DFT results

r2SCAN+rVV10//rev-vdW-DF2 gives the reaction Ir(MeCp)(cod)* → Ir(cyclo[CCH2CH2CHCHCH2CH2CH])(MeCp)* + H* on Ir(211) precovered with 7.7 O per nm² (1.82 nm² cell, cod: 1,5-cyclooctadiene) (remark: the same calculation in rev-vdW-DF2 missed its lab check on clean surfaces' barriers; it binds differently on the clean surface) a ΔΔE_TS (covered − clean, each vs. gas phase) of 3.40 eV.
optB88-vdW//rev-vdW-DF2 gives the reaction Rh(C2H4)2(acac)* → Rh(CH3C(O)CHC(CH2)O)(C2H4)2* + H* on Rh(211) precovered with 4.5 Si per nm² (1.78 nm² cell, acac: acetylacetonate) (remark: the same calculation in rev-vdW-DF2 missed its lab check on clean surfaces' barriers; it binds differently on the clean surface) a ΔΔE_TS (covered − clean, each vs. gas phase) of 0.16 eV.
RPBE//rev-vdW-DF2 predicts that the reaction Ru(CH2CHCH2)2(cod)* → Ru(CH2CHCH2)2* + cod* on Ru(0001) precovered with 7.5 O per nm² (1.59 nm² cell, cod: 1,5-cyclooctadiene) (remark: the clean surface's value is doubtful; it binds differently on the clean surface) has a ΔΔE_TS (covered − clean, each vs. gas phase) of -0.08 eV.
r2SCAN+rVV10//rev-vdW-DF2 predicts that hydrogen transfer to the surface (Si3H8* → SiH3SiHSiH3* + H*) on Si-terminated TaSi2(10-12) with an initial Si adatom density of 11.8 nm⁻² (in-plane cell area 1.53 nm²) (remark: the same calculation in rev-vdW-DF2 missed its lab check on clean surfaces' barriers; it binds differently on the clean surface) has a ΔΔE_TS (covered − clean, each vs. gas phase) of 0.76 eV.